Simulation summary

Os₂Al₃ [I4/mmm, tetragonal], freestanding 2.2-nm-thick (110)-oriented thin film, number of atomic layers N = 10 / DFT (r2SCAN) / relaxed d_1,2 (top layer = 1) 2.204 Å / relaxed d_2,3 (top layer = 1) 2.187 Å / relaxed d_3,4 (top layer = 1) 2.197 Å
Ru₂Al₃ [I4/mmm, tetragonal], freestanding 1.86-nm-thick (101)-oriented thin film, 31-atomic-layer slab with two Al-terminated surfaces, each cleaved 0.58 Å above the underlying Al layer / DFT (r2SCAN) / relaxed d_1,2 (top layer = 1) 0.337 Å / relaxed d_2,3 (top layer = 1) 0.559 Å / relaxed d_3,4 (top layer = 1) 0.535 Å
tantalum monoarsenide (TaAs) [I4₁md, tetragonal], freestanding 4.1-nm-thick (001)-oriented thin film, asymmetric slab of 28 atomic layers, Ta-terminated top surface / DFT (r2SCAN) (remark: the relaxation wasn't fully converged; magnetic here, unlike the bulk, perhaps spuriously) / relaxed d_1,2 (top layer = 1) 0.730 Å / relaxed d_2,3 (top layer = 1) 2.004 Å / relaxed d_3,4 (top layer = 1) 0.976 Å